Simulation summary

## PbMnO(BO$_3$) (Pnma)
PBEsol results
calculated direct band gap: 0.68 eV

## boron phosphate (C222$_1$)
HSE06 results
calculated electronic band gap: 8.9 eV

## CaOs$_2$As$_2$ (I4/mmm)
r2SCAN+rVV10 results
magnetic moment per atom: 0.0 μB/atom

## TaIr$_2$Zn (Fm-3m)
PBE results
ΔH$_f$: -0.4 eV/atom